First-principles data

Q: What does r²SCAN give for a (10$\bar{1}$4) slab of Li$_{4}$CdO$_{3}$ (#166)?
A: The surface energy γ is 0.67 J/m^2.

Task: estimate the r²SCAN result for a (211) slab of Fe$_{2}$Pt (#227).
Answer: surface energy γ 2.11 J/m^2

Task: estimate the r²SCAN result for a (212) slab of HfTiRu$_{2}$ (#123).
Answer: surface energy γ 2.77 J/m^2

Q: What does r²SCAN give for a (10$\bar{1}$1) slab of ZrCo$_{6}$Ge$_{6}$ (#191) (nonmagnetic calculation)?
A: The surface energy γ is 1.66 J/m^2.

Task: estimate the r²SCAN result for the (11-20) surface of MnAl5 (R-3c).
Answer: surface energy γ 1.01 J/m^2

Task: estimate the r²SCAN result for the (20-1) surface of Fe5Co4Ge (C2/m).
Answer: surface energy γ 2.53 J/m^2

Task: estimate the r²SCAN result for a (301) slab of Ti$_{4}$Ni$_{4}$Ge$_{7}$ (#139) (nonmagnetic calculation).
Answer: surface energy γ 1.51 J/m^2

Q: What does r²SCAN give for a (150) slab of Ti$_{2}$AsH (#63)?
A: The surface energy γ is 1.56 J/m^2.

Q: What does r²SCAN give for the (101) surface of CaAg9Al2 (I41/amd)?
A: The surface energy γ is 0.96 J/m^2.

Q: What does r²SCAN give for a (01$\bar{1}$2) slab of 3R-copper aluminum oxide?
A: The surface energy γ is 1.09 J/m^2.

Task: estimate the r²SCAN result for a (101) slab of Rh$_{2}$InSi (#59).
Answer: surface energy γ 1.41 J/m^2

Q: What does r²SCAN+rVV10 give for a (10$\bar{1}$1) slab of Ba$_{3}$SnN (#194)?
A: The surface energy γ is 0.58 J/m^2.